As measured, YAlO3 (perovskite, Pnma) has a formation enthalpy of -1813.4 kJ/mol (298 K).
Q: What does DFT-PBEsol give for YAlO3 [No. 12] (remark: doubtful: it includes the strain energy of another functional's geometry)?
A: The formation energy is -3.19 eV per atom.

Task: estimate the DFT-PBEsol result for Hg2Zn2S3Se [P3m1].
Answer: formation energy -0.43 eV per atom

Task: estimate the PBE+U result for LiFeGeO4 [P6222].
Answer: formation energy -2.01 eV per atom

Q: What does DFT-PBE give for Er3Co6Sn5 [No. 71]?
A: The formation energy is -0.34 eV per atom.

Task: estimate the DFT-PBE result for In2AlGaSe6 [No. 146].
Answer: formation energy -0.51 eV per atom

Task: estimate the MACE-MPA-0 (machine-learned potential) result for InAuNiSn [No. 156].
Answer: formation energy -0.21 eV per atom

Q: What does DFT-PBEsol give for Sc5AlN6 [No. 164]?
A: The formation energy is -1.92 eV per atom.

Task: estimate the rSCAN result for PbC5 [No. 156] (remark: doubtful: it includes the strain energy of another functional's geometry).
Answer: formation energy 1.39 eV per atom